Computed values

According to PET-OMAD-S (machine-learned potential), tetragonal W3MoO12 in P4, #75 (-3% equibiaxial strain in (001)) has a strain energy of 13.13 meV per atom and a mean in-plane normal stress in the tension-positive convention of -5.775 GPa.
At the PET-OMAD-S (machine-learned potential) level, HfZr2CN2 in P3m1 (+1.2% uniaxial strain along [0001]) shows a strain energy of 1.479 meV per atom and a σ_uniaxial (tensile > 0) of 3.408 GPa.
According to DFT (PBE), BiFeO3 in R3c (-1% biaxial strain in the (0001) plane) (remark: not the ground state; doubtful) has a strain energy of 2.033 meV per atom and a mean in-plane normal stress in the tension-positive convention of -2.656 GPa.
At the DFT (PBE) level, trigonal Ru3IrCo3 in P3m1, #156 (-3% [0001] uniaxial strain) (remark: doubtful) shows a strain energy of 14.80 meV per atom.
According to vdW-DF2, rutile titanium dioxide (-1.5% equibiaxial strain in (110)) has a strain energy of 8.693 meV per atom and a mean in-plane normal stress in the tension-positive convention of -8.604 GPa.
According to PET-OMat-S (machine-learned potential), tetragonal SrCu2O2 in I41/amd, #141 (+2% equibiaxial strain in (110)) has a strain energy of 4.678 meV per atom and a mean in-plane normal stress in the tension-positive convention of 2.467 GPa.
At the DFT (PBEsol) level, CuAlTe2 in P3m1 (+0.5% biaxial strain in the (0001) plane) shows a strain energy of 0.420 meV per atom and a mean in-plane normal stress in the tension-positive convention of 0.535 GPa.
According to DFT-LDA, rhombohedral K2TaNbO6 in R3m, #160 (-0.75% equibiaxial strain in (0001)) has a strain energy of 1.622 meV per atom and a mean in-plane normal stress in the tension-positive convention of -2.633 GPa.